At the DD-PBE0 on HSE06 geometries level, a defect pair of the H interstitial and the F interstitial (H_i–F_i) in monoclinic zirconia in P2_1/c, monoclinic (charge -1, spin 1/2, about C1 symmetry, nucleus: Zr with 7 O at 2.05 to 2.28 Å, 5.74 Å from the atom with the most spin) (remark: hardly checked against measurements for such a metal; this charge is never the stable one; the orbital term is left out, and may be large; the isotropic part lacks core polarization) shows an anisotropic component (A∥ − A_iso)/2 of the ⁹¹Zr hyperfine tensor of 0.33 MHz. At the HSE06-D3(BJ)//r²SCAN+rVV10 level, the reaction GeCl4(g) + H* → GeCl3* + HCl(g) (exchange with a surface group; the two bonds swap partners) at a surface Si atom on Si(110) covered with adsorbed hydrogen (1.25 nm² supercell) (remark: not checked against measurements) shows an adsorption energy E_ads of the reactant (negative = exothermic) of -0.44 eV, a net energy change from isolated reactants to isolated products of -0.20 eV, a reaction energy ΔE from non-interacting reactants to adsorbed products, desorption not included of -0.46 eV and a desorption energy E_des of the gaseous product of 0.26 eV.